HfCp(NMe2)3 adsorbed on amorphous SiO2 with 4.1 F per nm², intact molecule, surface coverage 0.69 nm^-2 / HSE06-D3//r2SCAN+rVV10 (remark: not checked against measurements; one small patch, and a learned potential made the glass; the surface is metastable, as it has a lower form) / E$_{ad}$ (negative values indicate attraction to the surface) -1.12 eV
reduced-density amorphous InGaZnO$_4$ (ρ = 5.53 g cm⁻³), In atom (bonded to 4 O and 1 H; to 4 O without the defect; 1.89 Å from the defect) at an O vacancy holding two H (charge 0; as two H on metals; the missing O was bonded to 1 In, 1 Ga and 1 Zn; nearest metals Zn at 2.6 Å, In at 2.6 Å, Ga at 2.7 Å, Zn at 2.9 Å and Zn at 3.2 Å) / LAK on r2SCAN geometries (remark: such values missed their lab check, which had only other elements; a learned potential made the glass) / quadrupole coupling constant C_Q of ¹¹⁵In -227 MHz
clean (0001) surface of ruthenium, reaction HfCp(NMe2)3 → C11H22HfN3* + H* (by C-H scission; HfCp(NMe2)3 = (cyclopentadienyl)tris(dimethylamido)hafnium) at a full inhibitor layer of ethanethiol (bound by EtSH → C2H5S* + ½ H2; 6.3 per nm²), less one molecule per cell,, surface cell area 1.57 nm², p = 10 Pa / transition-state theory on rev-vdW-DF2//r2SCAN+rVV10 (remark: not checked against measurements; an unconfirmed saddle; other bonds change too; the inhibitors move aside, over an unknown barrier; with estimated vibrations) / common logarithm of the rate coefficient for the reverse process (per second) at 250 °C 6.9
a-SiCN:H with 39 at.% H (modeled as Si$_{36}$N$_{22}$C$_{28}$H$_{54}$), reaction Si-CH3 + HCl → Si-Cl + CH4 of one molecule with one Si-CH3 bond, one typical bond, r = 1.86 Å, θ(Si–C–X) = 110°/110°/113°, nearest neighbors of attacked Si: 2 N and 2 C, of leaving C: 3 H and 1 Si / r2SCAN+rVV10 (remark: the glass is a bond-switching model; the highest of 2 saddles; a higher saddle may lie on the way) / zero-point energy correction to the transition-state energy relative to the free gas and the empty glass 0.04 eV
Cl on O's site in amorphous Ga2O3, at an O site originally bonded to Ga at 1.81 Å, Ga at 1.89 Å, Ga at 1.90 Å / DD-PBE0 (remark: a learned potential made the glass; not checked against measurements; one site in one model; the ion has left its site, so it's more like an interstitial near a neutral vacancy) / (1+/1-) defect level below the bottom of the conduction band 0.80 eV
dissociation of [NiCl(H$_2$O)$_5$]⁺ into [NiCl(OH)(H$_2$O)$_4$] and H⁺ in aqueous solution / PBE0-D3(BJ)/SMD//B3LYP-D4 with 12 explicit outer waters (remark: the same calculation in ωB97M-V/SMD missed its lab check; the method's mean absolute error on like measurements is 2.2 log units) / negative base-10 logarithm of the acid dissociation constant at 25 °C 6.4
bare α-Al2O3(0001), O atom (bonded to H and C; donating an H bond to O) of intact adsorbed CF3COOH, coverage 0.73 per nm² / HSE06 ΔSCF on r2SCAN+rVV10 geometries (remark: not checked against measurements; at best metastable, as a reacted form is lower; a bond of the surface opens) / O 1s BE shift (ref. O bound to H and C in CF$_3$COOH gas) -4.08 eV
Cl-covered Ge(111), reaction SiCl2(g) + Cl* → SiCl3* (insertion in a surface bond) at a surface Ge atom, 1.25 nm² cell / transition-state theory on RPBE//r2SCAN+rVV10 (remark: not checked against measurements) / log10 of the reaction rate per free site in s⁻¹ from the gas at 1 Torr and 300 °C -10.4 / log10 of the reaction rate per free site in s⁻¹ from the gas at 1 Torr and 400 °C -8.7 / log10 of the reaction rate per free site in s⁻¹ from the gas at 1 Torr and 500 °C -7.4